Calculated properties

Crystal, Space group, Case, Method, Remark, Result
AgInZnGeTe4, I-4, -, DFT-LDA, -, electron band mass 0.25 m_e
trinickel aluminide, "I4/mmm, tetragonal", -, r2SCAN+SOC, -, electronic DOS in a window of about ±0.2 eV centered on the Fermi energy 1.228 states/eV per atom
Fr3RbK2Bi2 intermetallic, "P3m1, trigonal", on the lattice of Cs3RbK2Bi2, HSE06 hybrid DFT, -, calculated band gap 0.19 eV
Zr5CdPb3 intermetallic, "P6_3/mcm, hexagonal", +1% biaxial strain in the (0001) plane, r2SCAN meta-GGA, -, strain component in the direction normal to (0001) -0.500 %
InAl3SbAs3, "P1, triclinic", -, r2SCAN meta-GGA, -, bulk elastic modulus 65 GPa
titanium indium nitride (Ti2InN), "R3m, rhombohedral", "-4.5% biaxial strain in the (11-20) plane, other dimensions held", DFT (PBEsol), -, electronic DOS in a window of about ±0.2 eV centered on the Fermi energy 0.516 states/eV per atom; average vF 2.849 10⁵ m/s; strain energy 74.87 meV per atom; mean biaxial stress (tension positive) -21.06 GPa
MnFe2Co4Pt2 intermetallic, "P3m1, trigonal", "+2% biaxial strain in the (0001) plane, other dimensions held", HSE06 hybrid DFT, "doubtful: the cells may be in different spin or electronic states, so their differences needn't come from the stated change", electronic DOS in a window of about ±0.2 eV centered on the Fermi energy 0.298 states/eV per atom; electron spin polarization in an energy window around EF -18.81 %; largest single-site spin moment (m_max) 3.801 μB
FeCo3Ge, Cmcm, at 6 GPa, r2SCAN+rVV10, -, net magnetization 1.48 μB per atom
ZrNbZn6 intermetallic, "Amm2, orthorhombic", -, r2SCAN meta-GGA, -, heat of formation -0.23 eV per atom
TaNO, "C2/m, monoclinic", +1.6% biaxial strain in the (100) plane, r2SCAN meta-GGA, -, strain energy 7.680 meV per atom; mean biaxial stress (tension positive) 5.870 GPa
SnV2O6, C2/c, on the lattice of SnNb2O6, r2SCAN meta-GGA, -, median optical excitation energy 3.871 eV
Al2GeS, "I-42d, tetragonal", at 4 GPa, r2SCAN meta-GGA, -, hole effective mass (harmonic mean over directions) 0.539 m_e; median optical excitation energy 4.398 eV